DFT results

| formula | space group | system | method | result |
|---|---|---|---|---|
| PtCaSiGe2 | I4mm | - | r²SCAN | lattice constant a 4.379 Å; lattice constant c 9.904 Å |
| Ga2CaAs2 | P63/mmc | indium replacing gallium, 1 of 28 replaced | r²SCAN | lattice constant a 3.982 Å; lattice constant c 16.76 Å; mean distance from the doped site to its 4 nearest neighbours 2.640 Å; change in volume per atom 0.582 % |